Q: What does HSE12s give for BiAu$_{2}$Mg(110) (P4/mmm, no. 123) (film 12.1 angstroms in thickness) (remark: doubtful)?
A: The average DOS within approximately ±0.2 eV of the Fermi level is 0.261 states/eV per atom.

Q: What does PBEsol+DMFT give for Ru$_{4}$YLa (F$\bar{4}$3m, no. 216)?
A: The largest lasting magnetic moment of any d shell in the paramagnetic regime is 0.197 μ_B and the largest instantaneous d-electron local moment is 1.573 μ_B.

Q: What does HSE give for NiY$_{2}$F$_{8}$ (C2/m, no. 12)?
A: The unit-cell edge length a is 9.429 Å, the cell parameter along the b axis is 7.050 Å, the c lattice constant is 4.594 Å, the density is 4.460 g/cc, the average distance from each atom to its closest neighbor is 2.058 Å and the β angle of the conventional unit cell is 108.7 deg.

Q: What does TASK give for a (100) surface slab of IrFe$_{3}$ (thickness ≈ 8 Å, indexed as {0001} in the underlying hexagonal cell) (remark: doubtful)?
A: The electron work function is 4.4 eV.

Task: estimate the GGA-PBEsol result for Si substituting for Sb (site 1 of 2) in Ba3Sb2O (Pbam) (1 in 16) (remark: doubtful).
Answer: total magnetic moment per cell 0.481 μ_B and largest local magnetic moment (spin contribution) 0.112 μ_B

Q: What does r²SCAN give for neutral nitrogen on the carbon site ($\mathrm{N_{C}}$) in Nb$_{2}$Ta$_{3}$CN$_{4}$ (P3m1, no. 156) (supercell of 40 atoms)?
A: The average DOS within approximately ±0.4 eV of the Fermi level is 0.264 states/eV per atom.

Q: What does r²SCAN give for PtNb$_{7}$ (R$\bar{3}$m, no. 166)?
A: The average DOS within approximately ±0.4 eV of the Fermi level is 0.774 states/eV per atom.

Task: estimate the optB88-vdW result for Y$_{2}$BaS$_{3}$ (P$\bar{3}$m1, no. 164).
Answer: average DOS within approximately ±0.4 eV of the Fermi level 0.398 states/eV per atom